{"formula": "clean W(110)", "case": "surface W atom (bonded to 10 W, and to Zn of the adsorbate; level with the adsorbate-free surface's top heavy atom; one of 3 alike) beside intact adsorbed ZnEt2, adsorbed at a surface density of 0.88 × 10¹⁴ per cm²", "xc": "RPBE ΔSCF on r2SCAN+rVV10 geometries", "remark": "its lab check passed, but had no case like this; at best metastable, as a reacted form is lower", "BE(W 4f7/2) relative to the Fermi edge with single-line experimental calibration [eV]": 31.16, "tungsten 4f7/2 core-electron binding energy shift (ΔCEBE) from the same level in the substrate [eV]": -0.23}